DFT results

[GGA-PBEsol] L12 Fe3Pt (Pm-3m), (111) surface, 4.2 Å film: magnetization M = 2.21 μ_B/atom